Computed values

Calculations on NaP3O8 (C2/m) (-2% uniaxial strain along [001]) with G0W0+BSE yield a lowest direct exciton binding energy of 1.475 eV and a refractive index n at 589 nm with electron-hole interaction of 1.602.

Calculations on V5Te2 (I4/mmm) with r²SCAN+SOC (remark: doubtful: it includes the strain energy of another functional's geometry) yield a formation energy per atom of -0.13 eV atom⁻¹.

Calculations on InAl2Ga2Sb5 (Cm) (Cm order) with HSE06 yield a density of 5.073 g/cc, a ⟨d_NN⟩ of 2.671 Å, an a-axis lattice constant of 7.614 Å, a cell length b of 21.98 Å, a cell parameter along the c axis of 7.613 Å and a conventional unit cell angle β of 109.5 °.

Calculations on Pd8CoCuIn6 (I4/mmm) with SevenNet-l3i5 (machine-learned potential) yield an atomic volume of 17.1 A^3/atom.

Calculations on RbF (R3m) with PBEsol (remark: doubtful) yield a directionally averaged hole effective mass (harmonic mean) of 3.373 m₀.

With PBEsol, we obtain for yttrium disilicide (YSi2) (P6/mmm) (+2.25% shear strain between [1-100] and [11-20]) (remark: doubtful: the k-mesh, or the interpolation on it, may be too coarse) a strain energy of -0.944 meV atom⁻¹ and a shear stress τ of -0.429 GPa.

With r2SCAN, we obtain for magnesium orthostannate (Mg2SnO4) (Cmc21) an electron effective mass m* of 0.32 m₀.

With LDA, we obtain for ordered GeAs0.5P0.5 (Amm2) a computed bandgap energy of 0.00 eV.

With PBEsol+DMFT, we obtain for CaFe2Si2 (I4/mmm) (-3% uniaxial strain along [001]) a maximum dynamically screened moment of a d shell in the paramagnetic state of 0.424 μB, a max. d-shell μ_inst of 1.718 μB and a mass enhancement m*/m of 1.512.

Calculations on Ru5Pt4 (I4/mmm) (+3% uniaxial strain along [110]) with HSE06 yield a density of states N(E) averaged over approximately E_F ± 0.2 eV of 0.575 states/eV per atom, a strain energy of 15.51 meV atom⁻¹ and a longitudinal stress in uniaxial tension (+) or compression (−) of 11.77 GPa.

With LDA, we obtain for Ta2W2Co (I4/mmm) (remark: not the ground state) a density of states N(E) averaged over approximately E_F ± 0.2 eV of 1.050 states/eV per atom and a largest on-site spin moment of 0.000 μB.

With WC, we obtain for CaTi2O4 (Cmcm) a computed bandgap energy of 0.00 eV.